hybrid DFT (HSE06) predicts that CuPt2Zn (Cmmm) has a min. optical phonon freq. at Γ (imag. as negative) of 44.39 cm-1.

SCAN predicts that AlGaN4Sc2 (I-4) has a mean atomic volume of 12.6 Å^3/atom.

r2SCAN+D3(BJ)-ATM+SOC gives AsGeLa2Pd2 (P-6m2) (at a pressure of 4 GPa) a mean atomic volume of 21.7 Å^3/atom.

hybrid DFT (HSE06) gives NbRbSe3 (Cmc21) (-1% (001) biaxial strain) a mean atomic volume of 29.5 Å^3/atom.

DFT (LDA) gives Al2Y3Zn (P4/mmm) an electronic DOS in a window of about ±0.4 eV centered on the Fermi energy of 0.591 states/eV per atom.

DFT (r2SCAN) predicts that Zr3TiO8 (P-43m) (-1.6% biaxial strain in the (001) plane) (remark: without LO-TO splitting) has an ω_max(Γ) of 757 cm-1.

DFT (r2SCAN) gives Sr5CdO6 (C2/m) a calculated energy band gap of 3.22 eV.

DFT (r2SCAN) predicts that CuGaMg2Se4 (I-42m) (uniaxial strain ∥ [110]: +2.4%, transverse dimensions constant) has a mean nearest-neighbor separation of 2.479 Å, a shortest Mg nearest-neighbour distance of 2.573 Å and a maximum first-shell bond length around magnesium of 2.584 Å.

HISS predicts that AlAs2Ga5N4 (P3m1) has an electronic DOS in a window of about ±0.4 eV centered on the Fermi energy of 0.053 states/eV per atom.

PET-MAD-S 1.6 (machine-learned potential) gives MoN3Ta2 (R32) (uniaxially strained by +2% along [0001]) (remark: without LO-TO splitting) an ω_max(Γ) of 517 cm-1.

DFT (r2SCAN) gives Ti3NbN (Pm-3m) a mean atomic volume of 14.5 Å^3/atom.

DFT-PBEsol predicts that AuKO2 (Cmcm) (-0.75% (001) biaxial strain) has a min. optical phonon freq. at Γ (imag. as negative) of 84.46 cm-1, a direction-averaged optical dielectric constant of 3.604 and a directionally averaged long-wavelength refractive index of 1.898.